NpIn3 [Pm-3m]; DFT-LDA; magnetic moment per atom 0.0 μB per atom
delta-VPO5, uniaxial [001] strain of +1%; r²SCAN; calculated electronic band gap 2.1 eV
NbS [P-6m2, no. 187], (10-10) biaxial strain, ε = +2%; HSEsol; calculated electronic band gap 0.0 eV
InGaSb2 [P4/mmm], +1% uniaxial strain along [110]; PET-OMat-S (machine-learned potential); E(ε) − E(0) 0.817 meV/atom; axial stress under uniaxial loading (tensile positive) 0.968 GPa
YWF6 [Fm-3m, no. 225]; GGA-PBEsol; calculated electronic band gap 0.0 eV
ScTa6Nb2 [P-3m1, no. 164], uniaxial [11-20] strain of -2%; GGA-PBEsol; mean atomic volume 18 Å^3/atom
Sc2PdAg [Fm-3m, no. 225]; HSEsol; mean atomic volume 18 Å^3/atom
TiWCo2Si4 [P2/m, no. 10]; r²SCAN; magnetic moment per atom 0.1 μB per atom
SrGaSiH [P3m1], -1.2% biaxial strain in the (10-10) plane; GGA-PBEsol; lowest zone-center optical phonon frequency (negative if imaginary) 134.2 cm-1
ScSeF [P63mc, no. 186]; PET-MAD-S 1.6 (machine-learned potential); shear modulus (VRH average) 45.50 GPa; isotropic Young's modulus in the Voigt–Reuss–Hill (VRH) scheme 114.6 GPa; single-crystal elastic constant C11 144.0 GPa; single-crystal elastic constant C12 55.73 GPa; single-crystal elastic constant C13 43.23 GPa; single-crystal elastic constant C33 144.4 GPa
Ni2GeS4 [Fd-3m, no. 227]; optB88-vdW; average DOS within approximately ±0.4 eV of the Fermi level 0.697 states/eV per atom
PbH3BrClF [Pnma, no. 62], under an applied pressure of 2 GPa; rVV10 (remark: without LO-TO splitting); highest-frequency Γ mode without LO–TO splitting 1852 cm-1
ZnY2SnN4 [I-42m, no. 121]; GGA-PBEsol; mass density 5.580 g/cm^3; mean NN distance 2.128 Å; a-axis length 5.052 Å; cell parameter along the c axis 9.745 Å; average Sn-site bond length (4 nearest neighbors) 2.092 Å
NiW8 [I4/mmm, no. 139]; GGA-PBEsol; mean atomic volume 15 Å^3/atom
Pb3Fe2O4Cl2 [I4/mmm, no. 139]; r²SCAN; average DOS within approximately ±0.4 eV of the Fermi level 0.267 states/eV per atom; spin polarisation in the vicinity of the Fermi level -81.60 %; largest on-site spin moment 3.607 μ_B
Nb2Ni [I4/mcm, no. 140]; GGA-PBEsol; formation enthalpy -0.2 eV/atom
C18H12Br4 [P-1, no. 2]; DFT-LDA; calculated smallest direct gap 1.519 eV
TiNbMo2O6 [R3, no. 146], with the lattice vectors of TiVMo2O6; HSE; magnetic moment per atom 0.3 μB per atom
rhombohedral perovskite KNbO3, (11-20) biaxial strain, ε = -3%; HSE; cell parameter along the c axis 6.773 Å; mass density 4.801 g/cm^3; mean NN distance 2.038 Å; shortest bond length from Nb to its first coordination sphere 1.865 Å; maximum distance from Nb to its first-shell neighbors 2.139 Å; strain perpendicular to the (11-20) plane 2.061 %; vs experimental value: unstrained KNbO3 (perovskite type): density = 4.62 g/cm³ (X-ray cell volume)
KRuF2Cl2 [P4/mmm, no. 123]; r²SCAN; mean atomic volume 21 Å^3/atom
Cs2NaZnF6 [Fm-3m, no. 225], (111) biaxial strain, ε = +1%; r²SCAN (remark: doubtful: the average over energy may be far from the value at the Fermi level itself, and can even change the other way); average DOS within approximately ±0.2 eV of the Fermi level 0.912 states/eV per atom
Al5P4Sb [R3m], +1.5% uniaxial strain along [0001]; PET-OMat-S (machine-learned potential); mean atomic volume 23 Å^3/atom
HfTaGe [P4/nmm], at 7.5 GPa; HSE; average DOS within approximately ±0.2 eV of the Fermi level 0.282 states/eV per atom
Ni3AgSn2Sb [Cm], -3% biaxial strain in the (100) plane; r²SCAN; average DOS within approximately ±0.2 eV of the Fermi level 0.448 states/eV per atom; E(ε) − E(0) 15.39 meV/atom; mean in-plane stress σ∥ (positive = tensile) -4.588 GPa
Mn2VGa3 [P4/mmm]; PET-OMat-S (machine-learned potential); shear modulus (VRH average) 55.11 GPa; isotropic Young's modulus in the Voigt–Reuss–Hill (VRH) scheme 143.0 GPa; single-crystal elastic constant C11 231.6 GPa; single-crystal elastic constant C12 22.78 GPa; single-crystal elastic constant C13 93.33 GPa; single-crystal elastic constant C33 176.1 GPa
Pt3Tl2SeS [R3m, no. 160]; HSE (remark: doubtful: it includes the strain energy of another functional's geometry); formation enthalpy -0.3 eV/atom
CuCdHgGaSe4 [I-4]; evGW0@r2SCAN; calculated electronic band gap 0.4 eV
vacancy-ordered double perovskite Cs2TeCl6; HSE (remark: doubtful: two programs disagree under PBEsol); polycrystalline longitudinal elastic wave velocity vl 2.146 km/s
V2NbGa2 [P4/mbm], -0.8% uniaxial strain along [110]; SevenNet-0 (machine-learned potential) (remark: doubtful: it relaxed to a cell whose proportions differ from the given one's by over 8%); E(ε) − E(0) 0.259 meV/atom; axial stress under uniaxial loading (tensile positive) -0.700 GPa
Sc3Cu4 [I4/mmm, no. 139]; SevenNet-0 (machine-learned potential); shear modulus (VRH average) 24.46 GPa; isotropic Young's modulus in the Voigt–Reuss–Hill (VRH) scheme 67.80 GPa; single-crystal elastic constant C11 126.7 GPa; single-crystal elastic constant C12 87.65 GPa; single-crystal elastic constant C13 88.28 GPa; single-crystal elastic constant C33 110.6 GPa
Lu2AsO2 [I4/mmm, no. 139]; r²SCAN; bulk elastic modulus 88 GPa
Hf2Ti2IrCu [P4/mmm, no. 123], (001) biaxial strain, ε = -3.6%; r2SCAN+SOC; calculated electronic band gap 0.0 eV